Simulation summary

We ran HSE on a (001) surface slab of PbSe (lead(II) selenide) (approx. thickness 9 Å, Sr instead of the outermost Pb) and found that its electron affinity is 2.67 eV. When an atomically thin sheet of Cl6 Lu1 Y1 [C2, no. 5] (4-layer-thick film) is calculated with vdW-DF-cx, the electron affinity is 3.36 eV. We ran r²SCAN on the (11-20) surface of Al1 As3 Ga1 In1 [P3m1, no. 156] (t_film = 4.2 Å) and found that its electron affinity is 3.56 eV. We ran GGA-PBE on an atomically thin sheet of S1 Se1 Si1 (remark: doubtful) and found that its electron affinity is 5.30 eV. When the (11-20) surface of ordered CdS0.5Se0.5 [R3m, no. 160] (t_film = 6.3 Å) is calculated with GGA-PBE, the electron affinity is 4.08 eV. We ran DFT-LDA on an atomically thin sheet of 3R-molybdenum(IV) sulfide (3-layer-thick film) (remark: doubtful) and found that its electron affinity is 4.46 eV. In the lab, MoS2 (P63/mmc) shows an electron affinity of 4 eV. When the (11-20) surface of ordered Sc0.5Al0.5N [P-6m2, no. 187] (t_film = 3.5 Å) is calculated with GGA-PBE, the electron affinity is 2.43 eV. When the (0001) surface of lonsdaleite (carbon) [P63/mmc, no. 194] (10.4 Å slab, dangling bonds saturated with H) is calculated with DFT-LDA, the electron affinity is 0.97 eV. When the (11-20) surface of ordered Cd0.5Zn0.5S0.5Se0.5 [P3m1, no. 156] (t_film = 6.1 Å) is calculated with GGA-PBE, the electron affinity is 3.94 eV. When the (11-20) surface of layered LiMoO2 [R-3m] (5.5 Å film) is calculated with revPBE, the electron affinity is 2.75 eV. We ran HSE06@PBE on the (10-10) surface of wurtzite magnesium selenide [P63mc, no. 186] (t_film = 11.0 Å) and found that its electron affinity is 3.29 eV. When an atomically thin sheet of CdCl2 (cadmium(II) chloride) [R-3m, no. 166] (2-layer-thick film) is calculated with r²SCAN+D3(BJ), the electron affinity is 3.90 eV. When the (001) surface of LiGaO2 [P41212] (4.8 Å film) is calculated with HSE06@PBE, the electron affinity is 3.16 eV. When the (010) surface of anhydrous sodium sulfate-V (t_film = 4.8 Å) is calculated with WC, the electron affinity is 1.14 eV. We ran GGA-PBEsol on the (11-20) surface of ordered LiCd0.5Zn0.5P [R3m, no. 160] (t_film = 6.3 Å) and found that its electron affinity is 3.54 eV. We ran r²SCAN on the (11-20) surface of B2 N1 P1 [P3m1, no. 156] (t_film = 8.6 Å) and found that its electron affinity is 3.75 eV.